TiTaCo5Pt in Pmm2 / EAM (force field) / lowest optical phonon at the zone centre (negative if imaginary) 96.59 cm⁻¹
CuCr4AlSe8 in F-43m / DFT-PBEsol / volume 19.9 Å³/atom